First-principles data

Sn<sub>2</sub>BeMgP<sub>4</sub> (I-4, tetragonal), Ag on the Mg site by the study of a defect (r²SCAN, against HSE06's band edges) => defect's formation energy in mid-gap, under the growth that favours it 0.70 eV, defect's formation energy in mid-gap on its cheapest site, under the growth that favours it 0.70 eV
In<sub>2</sub>GeSe (I-42d, tetragonal), (110) slab, against: InP by r²SCAN+rVV10 => semilocal ionisation energy 5.04 eV, semilocal electron affinity 4.82 eV
Bi<sub>3</sub>AsTe<sub>6</sub> (P2<sub>1</sub>/m, monoclinic) by HSE06+D3 => theoretical band gap 0.61 eV
In<sub>3</sub>Cd<sub>3</sub>Y<sub>2</sub> (Pmmm, orthorhombic) by r²SCAN => theoretical band gap 0.00 eV
Tl2PbO4 (Fd-3m) by HSE06 => theoretical band gap 2.20 eV
BaTlNaO<sub>3</sub> (Cmcm, orthorhombic) by HSE06 => theoretical band gap 1.73 eV
TaMo4Si3 (I4/mcm), (110) surface by r²SCAN => surface energy 2.39 J/m²
YSbSe<sub>3</sub> (Pnma, orthorhombic) by r²SCAN+D4 => shear modulus 22 GPa, Young's modulus 55 GPa
CrMoP<sub>2</sub> (P6<sub>3</sub>/mmc, hexagonal) by r²SCAN => bulk modulus 137 GPa
stannite ZnAg<sub>2</sub>SiS<sub>4</sub> by an optimally tuned hybrid with spin-orbit coupling => theoretical band gap 2.82 eV; vs measured: ZnAg2SiS4 (Pc): optical gap = 3.28 eV
ordered MoTe<sub>1.5</sub>Se<sub>0.5</sub> (P3m1, trigonal) by r²SCAN+rVV10 => density 7.44 g/cm³, energy above competing phases 21 meV/atom, cohesive energy 4.10 eV/atom
Ga<sub>2</sub>Li<sub>3</sub> (R-3m, rhombohedral), (10-11) slab by r²SCAN => surface energy 0.76 J/m²
MgGeO3 (Pbca) by a fit to the RPA's screening (on r²SCAN's bands) => inverse range of the screening 1.39 Å⁻¹
Sc<sub>4</sub>NiO<sub>8</sub> (Cmmm, orthorhombic) by r²SCAN+U+rVV10 => formation energy -2.87 eV per atom
Heusler GaMnCo<sub>2</sub>, (001) slab by r²SCAN (remark: on the Co side of (001), nearest to Co) => barrier to splitting adsorbed H2O in r2SCAN 0.35 eV, transition-state energy for splitting H2O in r2SCAN -0.185 eV
VIn<sub>7</sub>Cu<sub>8</sub>Se<sub>8</sub>S<sub>8</sub> (C2, monoclinic), (10-1) slab by r²SCAN => surface energy 0.53 J/m²
Al<sub>2</sub>SiTe (I-42d, tetragonal) by r²SCANh => volume 26.3 Å³ per atom
Gd6Zn23 (Fm-3m) by PBEsol => density 8.27 g/cm³, energy above competing phases 16 meV/atom, states at Fermi level 0.42 per eV per atom
alpha-niobium oxyphosphate by HSE06 => theoretical least direct gap 5.20 eV, theoretical band gap with spin-orbit coupling 4.96 eV
Sn<sub>2</sub>Ca<sub>5</sub>As<sub>6</sub> (Pbam, orthorhombic) by the study of doping limits (r²SCAN, against HSE06's band edges) => n-type doping limit below the conduction-band bottom -0.33 eV, p-type doping limit above the valence-band top -0.31 eV
Sr2O(CN2) (R-3m), (10-14) surface by band alignment in G0W0 (on r²SCAN's bands) => ionisation energy by G0W0 5.70 eV, electron affinity by G0W0 at the most stable face -0.18 eV
PdTiGe (Pnma, orthorhombic) by r²SCAN => shear modulus 75 GPa, Young's modulus 196 GPa
CdCa<sub>2</sub>Se<sub>3</sub> (P3m1, trigonal) by r²SCAN+rVV10 => density 3.65 g/cm³, energy above competing phases 259 meV/atom, cohesive energy 3.85 eV/atom
KSrBi2O6 (I-42m) by r²SCAN => magnetic moment 0.00 μB per atom